According to DFT-r2SCAN, CoHfN₃Y (space group C2/m, #12) (remark: the magnetic order is undecided) has a highest magnetic moment on any atom of 0.94 Bohr magnetons, a magnetization of 0.18 T, a magnitude of the spin polarization at the Fermi level of 75 % and a ferromagnetic stabilization energy relative to the lowest competing magnetic order of 0.0 meV per magnetic atom.
At the DFT-r2SCAN level, B₃H₁₁Li₂ (space group Cmmm, #65) shows a mean atomic volume of 9 Å^3/atom.
At the r2SCAN+rVV10 level, Rb4SeS3 (space group Cmmm) shows a mean atomic volume of 38 Å^3/atom.
According to r2SCAN+rVV10, SnIrS4 (space group Pbcm) has a total magnetic moment per atom of 0.0 μB/atom.
At the a fit to the RPA's screening (on r2SCAN's bands) level, K2NiF4-type Ca2SiO4 (space group I4/mmm) shows a reciprocal screening length of 1.52 Å⁻¹.
According to DFT-r2SCAN, GeNbO₄ (space group P1, #1) has a formation enthalpy of -2.3 eV per atom.
According to r2SCAN+rVV10, Ag₃PtSbTe₄ (space group Pc, #7) has a crystallographic density Dx of 8.44 g/cc, an energy above the convex hull of competing phases of 88 meV atom⁻¹, a cohesive energy (E_coh) of 3.28 eV per atom and a D(EF) of 0.08 per eV per atom.
Experimentally, TlInS2 (C2/c) has a band gap of 2.2 eV (indirect). At the DFT-r2SCAN level, TlSe-type thallium indium disulfide (space group I4/mcm, #140) shows a calculated energy gap of 1.2 eV.
At the DFT-r2SCAN level, AgMg₂O₈P₂ (space group P2₁/c, #14) shows a mean atomic volume of 12 Å^3/atom.
According to DFT-r2SCAN, ILa₄O₄Sb (space group C2/m, #12) has a mean atomic volume of 23 Å^3/atom.
At the r2SCAN+U level, delafossite AgFeO2 (space group R-3m) shows a formation enthalpy of -1.2 eV per atom.
At the DFT-r2SCAN level, AuCuGe (space group I4̄m2, #119) shows a crystallographic density Dx of 10.55 g/cc, an energy above the convex hull of competing phases of 92 meV atom⁻¹, a cohesive energy (E_coh) of 3.68 eV per atom and a D(EF) of 0.21 per eV per atom.
According to r2SCAN+U, Fe₂MnNa₂O₁₂P₃ (space group C2/c, #15) has a K0 of 114 GPa.
At the DFT-r2SCAN level, Ac2Mn3O9 (space group I23) shows a formation enthalpy of -2.7 eV per atom.
At the DFT-r2SCAN level, the (021) surface of Tc2MnB (space group Cmcm) shows a work function of 4.4 eV.
At the DFT-r2SCAN level, the (102) facet of NbRe₂Rh₅ (space group Pmmn, #59) shows a work function of 4.5 eV.